Q: What does RPBE give for Mg diffusion along the Σ9 (221)[1-10] symmetric tilt grain boundary in fcc Al (remark: the same calculation in r2SCAN missed its lab check; may depend on the cell's width)?
A: The Mg_Al–V_Al pair migration barrier along [1-10] is 0.58 eV.